DFT results

## wet-chemical oxidation by aqueous ClO⁻ of the Si-H bond in SiH$_{3}$-H, 3 extra explicit H2O, [etchant] = 1 M, one-step oxidation, not the lowest path found
ωB97M-V/C-PCM//B3LYP-D4 results
remark: this method missed its lab check; only the oxidant's O transfer was searched, and its Cl transfer may be much faster
Δ‡G at 25 °C (greatest increase from the reactants or any preceding local minimum): 91.6 kJ/mol

## monoclinic gallium sesquioxide, Hf$_{Ga}$–O$_{i}$, charge 0, spin 1/2, on the Ga site with 6 O at a mean 2.00 Å, about C1 symmetry, nucleus: Ga with 6 O at 1.86 to 2.19 Å, 3.34 Å from the atom with the most spin
PBEsol on HSE06 geometries results
remark: this charge is never the stable one; the isotropic part lacks core polarization
gallium-69 contact hyperfine constant: -29.8 MHz
⁶⁹Ga anisotropic hyperfine parameter b (A∥ = a + 2b): 1.07 MHz

## surface-hydroxylated m-HfO$_{2}$(001) (7.6 OH_br/nm²), N atom (in C12H29N3Ta; bonded to 2 C and Ta, and to Hf of the surface) of the adsorbed product of the step O-H* + Ta(NtBu)(NEt2)3 → O-Ta(NtBu)(NEt2)2* + HNEt2, surface coverage 0.95 nm⁻²
HSE06 ΔSCF on r2SCAN+rVV10 geometries results
remark: not checked against measurements; the product may have lower forms
N 1s binding energy shift with respect to N bonded to 2 C and Ta in gas-phase TBTDET: -0.03 eV

## 4H-SiC (P63mc), P on C's site next to interstitial H, on the quasi-cubic site of C, net spin 1 μB at charge +1 and 0 μB at charge 0, in a metastable form at charge +1
r²SCAN results
remark: one charge is never the lowest (negative U); such values missed their lab check
0 K emission peak width (FWHM) for capture of a CBM electron by the +1 charge state: 0.52 eV

## the gas-phase insertion Al(CH3)2Cl + SiHCl → Al(SiHCl2)(CH3)2
PW6B95-D3(BJ)//ωB97X-D3(BJ) results
molar reaction enthalpy Δ$_{r}$H at T = 298 K: -116.5 kJ/mol

## β-moly disilicide (P6$_{2}$22, no. 180), Mn$_{i}$, dopant-favourable growth limit, μ_Mn − μ_Mn(elemental) = -0.47 eV
r2SCAN with HSE06 band edges results
remark: an unsure finite-size correction; a lower state may be missing; not checked against measurements
formation energy E$_{f}$ of the defect with charge -1 for a Fermi level at the top of the valence band: 5.28 eV
formation energy E$_{f}$ of the defect with charge -2 for a Fermi level at the top of the valence band: 5.63 eV
formation energy E$_{f}$ of the defect with charge -3 for a Fermi level at the top of the valence band: 6.20 eV
formation energy for E$_{F}$ in the middle of the band gap: 5.01 eV

## a single Zr adatom on Mg(0001)
transition-state theory on r2SCAN+rVV10 results
remark: this method missed its lab check on barriers
single-path hopping rate in the most favourable direction at 25 °C: 4.2e+10 s⁻¹

## aqueous H$_{2}$O$_{2}$/HCl oxidation of the edge Si(OH)$_{2}$-Si bond on an H-terminated Si10 cage representing Si(100), +3 explicit H2O, [etchant] = 1 mol/L, preassociated, alternative to the lowest path, stepwise oxidation
PBE0-D3(BJ)/SMD//B3LYP-D4 results
remark: this method missed its lab check
Δ‡G at 25 °C (greatest increase from the reactants or any preceding local minimum): 90.4 kJ/mol

## the aqueous cleavage of the Si-O bond of Si(NH2)(OH)2-OSiH3 (a cluster model of silicon oxynitride) by water (helped by H3PO4), 3 further explicit waters, etchant at 1 mol/L, associative path
ωB97M-V/SMD//B3LYP-D4 results
remark: this method missed its lab check; probably overstates the barrier, as another protonated group would leave first; rough, as its top isn't a saddle
effective activation Gibbs energy at 25 °C (maximum rise above the lowest preceding minimum, reactants and off-path minima included): 55.7 kJ/mol
log10 of the pseudo-first-order Eyring rate constant per bond in s⁻¹ at 25 °C and 1 mol/L etchant: 3.0
per-bond log_10(k$_{TST}$/L mol⁻¹ s⁻¹) at 25 °C in the dilute limit: 7.1

## hydroxylated α-cristobalite SiO$_{2}$(101) (single silanols, 4.9 OH/nm²), O atom (in CrHO3; bonded to H and Cr; accepting an H bond from O, donating an H bond to O) of the adsorbed product of the step O-CrO2Cl* + H2O → O-CrO2(OH)* + HCl (earlier: CrO2Cl2 binds at O-H and loses Cl as HCl), surface coverage 0.61 nm⁻²
r2SCAN ΔSCF on r2SCAN+rVV10 geometries results
remark: its lab check passed, but had no case like this; the product may have lower forms; less sure, as electrons probably drifted into a level that the hole pulls down
O 1s BE (vs. E$_{vac}$ of the adsorbate-free surface, one-point calibration to experiment): 537.85 eV
oxygen 1s core-electron binding energy shift (ΔCEBE) from the same level in the substrate: -0.13 eV
O 1s final-state shift vs. the substrate line: -0.76 eV

## ordered Hf$_{0.5}$Zr$_{0.5}$O$_{2}$ (Pc, no. 7), Rh$_{Hf}$, total spin moment of 1 μB in the -2 charge state and 0 μB in the -3 charge state, with a metastable structure in the -2 charge state
DD-r2SCAN results
remark: such values missed their lab check
Franck–Condon shift d$_{FC}$ in charge state -2, from the geometry of charge state -3: 1.19 eV
S$_{HR}$ in charge state -2, from the geometry of charge state -3: 35
effective vibrational quantum ħΩ at charge -2 along the generalized coordinate Q between charge states -2 and -3: 29 meV
Franck–Condon shift d$_{FC}$ in charge state -3, from the geometry of charge state -2: 1.21 eV
S$_{HR}$ in charge state -3, from the geometry of charge state -2: 36
effective vibrational quantum ħΩ at charge -3 along the generalized coordinate Q between charge states -2 and -3: 28 meV

## dititanium nitride (P4$_{2}$/mnm, no. 136), bound S–vacancy pair, with the vacancy on the N site,, S uptake from H$_{2}$S with H$_{2}$ evolution, at a site bordered by 6 Ti, counting the cost of creating the vacancy by moving one N to its elemental phase
PBEsol on rescaled r2SCAN geometries results
remark: not checked against measurements
solution energy E$_{sol}$ excluding zero-point energy: 2.63 eV
solution energy E$_{sol}$ with r²SCAN ZPE: 2.58 eV

## one adsorbed V atom on an Rh(110) substrate
PBEsol results
remark: the same calculation in r2SCAN+rVV10 missed its lab check on metal adatoms; the adatom is metastable, as it's lower once it enters or rearranges the surface; functionals disagree on its spin
adsorption energy referenced to the isolated gas-phase atom (negative if bound): -6.334 eV

## amorphous In-Zn-O with In:Zn = 5:1, O atom (bonded to 2 In and 2 Zn; 3.15 Å from the defect) at interstitial H (charge +1; as a hydroxyl; nearest metals Zn at 2.4 Å, In at 2.6 Å, Zn at 2.7 Å, In at 2.7 Å and In at 2.8 Å)
HSE06 on r2SCAN geometries results
remark: such values missed their lab check; a learned potential made the glass; the sign means little, as η is near 1
C_Q (e²qQ/h) of ¹⁷O: 2.79 MHz

## AlN(10-10), with one NH2 on each top Al and one H on each top N, reaction N-H* + N-Ta(NH2)4* → (N)2Ta(NH2)3* + NH3 (condensation; following N-H* + TaCl5 → N-TaCl4* + HCl and then N-TaCl4* + NH3 → N-TaCl3(NH2)* + HCl and then N-TaCl3(NH2)* + NH3 → N-TaCl2(NH2)2* + HCl and then N-TaCl2(NH2)2* + NH3 → N-TaCl(NH2)3* + HCl and then N-TaCl(NH2)3* + NH3 → N-Ta(NH2)4* + HCl; the grafted Ta is bonded to one N of the surface), 0.93 nm² cell
transition-state theory on RPBE//r2SCAN+rVV10 results
remark: not checked against measurements; a surface group had already gained or lost an atom, unlike in the equation; the products lie above the transition state; the starting fragment isn't quite the equation's
log10 of the rate constant in s⁻¹ from an intermediate at 100 °C: 6.9
log10 of the rate constant in s⁻¹ from an intermediate at 200 °C: 8.2
log10 of the rate constant in s⁻¹ from an intermediate at 300 °C: 9.0
log10 of the rate constant in s⁻¹ from an intermediate at 400 °C: 9.5

## P on the Mo site at the coincidence interface between the (110) face of tetragonal MoSi$_{2}$ and two graphene layers, Mo-site substitution (most open site), one solute atom every 0.71 nm², 4:13 lattice match of surface cells, rotated 13.9°, graphene under 2.1% and 1.8% strain
r2SCAN+rVV10 results
remark: not checked against measurements; an idealized interface, with no sites tried inside the graphene
E$_{seg}$ relative to a substitutional site in bulk MoSi$_{2}$ (negative if bound): -4.29 eV

## amorphous In-Ga-O with In:Ga = 3:1, O atom (bonded to 4 In; 2.76 Å from the defect) at an O vacancy (charge +2; the missing O was bonded to 2 In and 2 Ga; nearest metals Ga at 2.0 Å, Ga at 2.1 Å, In at 2.6 Å, In at 2.7 Å and In at 3.6 Å)
r²SCAN results
remark: not checked against measurements; a learned potential made the glass; without the cell's charged background, about 0.2 eV higher per unit of positive charge; with the core hole its sign may differ
initial-state O 1s binding energy relative to the average for oxygen in the defect-free film: 0.09 eV
initial-state O 1s core-level binding energy shift relative to the same atom in the defect-free structure: 0.02 eV

## homogeneous gas-phase protolytic reaction between In(CH$_{3}$)$_{2}$(NH$_{2}$) and NH$_{3}$ producing In(CH$_{3}$)(NH$_{2}$)$_{2}$ and CH$_{4}$
transition-state theory with Eckart tunneling on PBE0-D3(BJ)//ωB97X-D3(BJ) results
remark: the same calculation in ωB97M-V missed its lab check on rates
log10(k$_{∞}$/cm³ molecule⁻¹ s⁻¹) at 100 °C: -24.5
log10(k$_{∞}$/cm³ molecule⁻¹ s⁻¹) at 200 °C: -22.4
log10(k$_{∞}$/cm³ molecule⁻¹ s⁻¹) at 300 °C: -20.9
log10(k$_{∞}$/cm³ molecule⁻¹ s⁻¹) at 400 °C: -19.7

## Ti monomer on Re(0001)
PBEsol results
remark: the same calculation in r2SCAN+rVV10 missed its lab check on barriers
hopping diffusion barrier E$_{hop}$ along the lowest-barrier direction: 0.203 eV

## surface-hydroxylated m-ZrO$_{2}$(001) (7.5 OH_br/nm²), C atom (in C5H7O2; bonded to 3 H and C; one of 2 alike) of reacted acetylacetone (enol) (split into C5H7O2 (on Zr) and H (on O)), surface coverage 0.93 nm⁻²
PBEsol ΔSCF on r2SCAN+rVV10 geometries results
remark: not checked against measurements; other products may be lower
carbon 1s core-level shift relative to C bonded to 3 H and C in acetylacetone vapour, averaged over 2 such atoms: -1.28 eV

## reaction [Ce(C$_{2}$H$_{3}$O$_{2}$)$_{2}$(H$_{2}$O)$_{6}$]⁺ ⇌ [Ce(C$_{2}$H$_{3}$O$_{2}$)$_{2}$(OH)(H$_{2}$O)$_{3}$] + 2 H$_{2}$O + H⁺ in aqueous solution, ligand, in any protonation state: acetate
ωB97M-V/SMD//B3LYP-D4 with 12 explicit outer waters results
remark: this method missed its lab check; the method's mean absolute error on like measurements is 1.6 log units
pKa (25 °C): 11.6
standard reaction free energy ΔG° at 25 °C: 66.0 kJ/mol

## bixbyite diindium trioxide, N$_{O}$–N$_{O}$, charge +2, spin 1, about C2 symmetry, nucleus: N with 1 N at 1.29 Å and 3 In at 2.25 to 2.47 Å, part of the defect and with the most spin, mean of 2 alike
r2SCAN on HSE06 geometries results
¹⁴N nuclear quadrupole coupling constant: 0.92 MHz
local spin population from Voronoi analysis: 0.821 electrons

## interstitial O in amorphous In-Ga-Zn oxide (In:Ga:Zn = 5:1:3), at a site where it rests at charge 0 as a peroxide ion, with O bonded to Zn at 2.03 Å, In at 2.18 Å, In at 2.65 Å, and O bonded to In at 2.10 Å, In at 2.16 Å, Fermi level at the conduction band minimum, against ½O2
DD-PBE0 results
remark: a learned potential made the glass; not checked against measurements, and a related check on crystals missed; one site in one model
formation energy of the defect in the -2 charge state: -1.00 eV

## amorphous In-Ga-Zn oxide (In:Ga:Zn = 4:1:1), In atom (bonded to 4 O and 1 H; to 5 O without the defect; 2.02 Å from the defect) at an O vacancy holding one H (charge -1; as H on metal; the missing O was bonded to 3 In; nearest metals In at 2.0 Å, In at 2.1 Å, In at 2.3 Å, In at 3.1 Å and In at 3.3 Å)
r²SCAN results
remark: such values missed their lab check, which had only other elements; a learned potential made the glass; metals trap two of the electrons, and in HSE06 such forms are almost never as stable as charge +1; includes a lasting rearrangement of the glass
quadrupole coupling constant C_Q of ¹¹⁵In: 292 MHz
η$_{Q}$: 0.56

## ligand redistribution TiF$_{4}$(g) + Ga(CH$_{3}$)$_{3}$(g) → Ti(CH$_{3}$)F$_{3}$(g) + Ga(CH$_{3}$)$_{2}$F(g)
ωB97X-D3(BJ) results
d(Ti–C) of the new bond in the first product: 2.03 Å
Ti-C Mayer BO (bond formed, product 1): 1.15
Hirshfeld charge of Ti in the first product: 0.74 e
length of the newly formed Ga–F bond in the second product: 1.78 Å
BO_Mayer(Ga–F) of the new bond in product 2: 0.93
Hirshfeld partial charge q(Ga) in the second product: 0.59 e

## divanadium nitride (P$\bar{3}$1m, no. 162), vacancy-mediated migration of iron, substituting for V, as a complex with a vacant V site
RPBE on r2SCAN geometries results
Fe magnetic moment in the lowest-energy configuration: 1.65 μB

## the reaction Ru(Me-amd)2(CO)2* → Ru(Me-amd)2(CO)* + CO* on Ru(0001) precovered with 23.9 B per nm², 1.59 nm² cell, Me-amd: N,N'-dimethylacetamidinate
RPBE//rev-vdW-DF2 results
remark: the barrier may be too high, as the path starts above the reactants' lowest state; the surface itself rearranges; the search may have missed a lower arrangement of the layer; the clean surface was searched harder than the layer; it binds differently on the clean surface
TS energy shift, covered minus clean surface, gas-referenced: 3.51 eV

## wurtzite gallium mononitride (P6$_{3}$mc, no. 186), Ge$_{Ga}$–v$_{N}$, charge +1, spin 1/2, about C3v symmetry, nucleus: Ga with 4 N at 1.94 to 1.97 Å, 3.18 Å from the atom with the most spin, mean of 6 alike
DD-PBE0 on HSE06 geometries results
⁶⁹Ga quadrupole coupling constant: 8.23 MHz
local spin population from Voronoi analysis: 0.001 electrons

## Zn/Hf co-substituted wurtzite AlN with cation-site fractions of 8.33% Zn and 8.33% Hf, (0001) film, +2% biaxial strain, one Al$_{40}$Zn$_{4}$Hf$_{4}$N$_{48}$ SQS, lowest-barrier unconstrained switching path found, 48 f.u.
LDA results
remark: not checked against measurements
polarisation switching barrier: 70.6 meV per formula unit

## Cu (Fm-3m), randomly placed Nb atoms on Cu sites, 5.8 per 100 lattice sites, atoms at rest, averaged over directions
r2SCAN + Kubo-Greenwood on PBEsol geometries results
residual electrical resistivity: 89.1 μΩ·cm
ρ$_{res}$/c (c = defect concentration): 15 μΩ cm per % of sites

## attack of OH⁻, accompanied by N(CH$_{3}$)$_{4}$⁺, that cleaves the Si–N bond of Si(CH$_{2}$SiH$_{3}$)(OH)$_{2}$-NHSiH$_{3}$ (a molecular model of SiCN) in water, associative route in 1 M pre-associated etchant with 3 extra explicit solvent waters
ωB97M-V/C-PCM//B3LYP-D4 results
remark: this method missed its lab check; the change with temperature is unreliable; ωB97M-V's Si-N barriers are far below those from measured etch rates
log10 of the per-bond transition state theory rate in s⁻¹ at 80 °C with 1 M preformed etchant complex: 1.1

## rutile titanium(IV) oxide, Ge$_{Ti}$
r²SCAN results
remark: this charge state isn't settled
Q$_{Bader}$(Ge), q = +2: 2.54 e